First-principles data

- GaN, point defect Ca_Ga, site fraction 1/18: r2SCAN substitution energy E_sub 1.99 eV